Calculated properties

We ran DFT (PBEsol) on YAlGa [P-6m2] (on the lattice of YAlSi) and found that its resistivity times mean free path, ρλ (in the basal plane) is 12.94 10⁻¹⁶ Ω m². We ran r2SCAN meta-GGA on Ta3NbCr2 [P4/mmm] and found that its lowest optical phonon at the zone centre (negative if imaginary) is 47.47 cm⁻¹.